| Crystal | Symmetry | System | Functional | Result |
|---|---|---|---|---|
| Sc2S | P-3m1 | +2.4% uniaxial strain along [1-100] | DFT-r2SCAN | volume 21.0 Å³ per atom |
| In4AlPAs4 | Imm2 | - | GW (G₀W₀@PBE) | theoretical band gap 0.80 eV |
| Pt2AuAl | P4/mmm | - | MACE-MPA-0 (machine-learned potential) | lowest optical phonon at the zone centre (negative if imaginary) 68.31 cm⁻¹ |
| Pt2CuAl2 | P3m1 | - | HSE12s | volume 15.7 Å³ per atom |